{"formula": "As3In4P (11-20)", "sg": "#166", "case": "5.9 Å film", "xc": "DFT (PBEsol)", "E_surf [J/m2]": 0.77}
{"formula": "Cl2FRb (010)", "sg": "#8", "case": "4.6 Å film", "xc": "HISS", "remark": "doubtful: it includes the strain energy of another functional's geometry", "E_surf [J/m2]": 0.10}
{"formula": "Ca2Pt3AgGe4", "sg": "P-4m2", "case": "neutral Pt vacancy (5-fold site), 30-atom cell, from the pure elements", "xc": "PET-OMat-S (machine-learned potential)", "formation energy E_f [eV]": 1.83}
{"formula": "Cs3O2S2V (100)", "sg": "#44", "case": "6.5 Å film", "xc": "PBEsol+U", "remark": "doubtful: it includes the strain energy of another functional's geometry", "E_surf [J/m2]": 0.08}
{"formula": "GeS2", "sg": "Fdd2", "case": "Fe substituting for Ge (site 1 of 2), 1 in 12", "xc": "MACE-MPA-0 (machine-learned potential)", "energy of substitution [eV]": 1.09}
{"formula": "CNbV (010)", "sg": "#12", "case": "4.5 Å film", "xc": "HISS", "remark": "doubtful: it includes the strain energy of another functional's geometry", "E_surf [J/m2]": 3.17}
{"formula": "CdS3SeZn3", "sg": "#28", "case": "V_Zn (q = 0) (next to 3 S and 1 Se), 32-atom cell", "xc": "r2SCAN+rVV10", "remark": "doubtful: the moment doesn't fit the electron count, so bands are partly filled on this k-mesh", "net μ_spin per cell [μB]": 0.889, "maximum local spin moment [μB]": 0.233}
{"formula": "HgSb2", "sg": "#164", "case": "Bi_Sb, 8.33% Bi", "xc": "rev-vdW-DF2", "density of states within about 0.4 eV of the Fermi energy [states/eV per atom]": 0.344}
{"formula": "CMoV (11-20)", "sg": "#156", "case": "4.4 Å film", "xc": "HSE06 hybrid DFT", "E_vac − EF [eV]": 3.86}
{"formula": "AuCoSn6", "sg": "#148", "xc": "r2SCAN meta-GGA", "remark": "without LO-TO splitting", "maximum zone-center phonon frequency (no LO-TO splitting) [cm-1]": 248}
{"formula": "NbW2Mo", "case": "(010) film, about 9 Å thick (on the ordered crystal's own axes), with Ta for the outermost Mo", "xc": "MGGAC", "density of states within about 0.2 eV of the Fermi energy [states/eV per atom]": 0.601}
{"formula": "Cd6S2Se3Te", "sg": "#6", "case": "S_Se (q = 0) (site 3 of 3), 24-atom cell, from the pure elements", "xc": "r2SCAN meta-GGA", "formation energy E_f [eV]": -0.06}